DFT results

[rMS-RPBEl] trigonal ordered Ba₀.₅Sr₀.₅Ga₂O₄ [#162]: ΔHf = -2.11 eV per atom
[r2SCAN] orthorhombic ordered Ge₀.₁Si₀.₉ [#44]: ΔHf = 0.00 eV per atom
[SevenNet-0 (machine-learned potential)] monoclinic ordered Zr₀.₅Ti₀.₅V₂Mo₃ [#12]: ΔHf = -0.12 eV per atom
[vdW-DF2] rhombohedral LiIrSSe [#160]: ΔHf = -0.59 eV per atom